DFT results

| Formula | Case | Functional | Final-state H–O bond length (new bond) [Å] | Final-state O–Zn bond length (new bond) [Å] |
|---|---|---|---|---|
| bare wurtzite ZnO(10-10) | reaction H2O → OH* + H* (dissociative adsorption), 1.34 nm² cell | r2SCAN+rVV10 | 0.97 | 1.96 |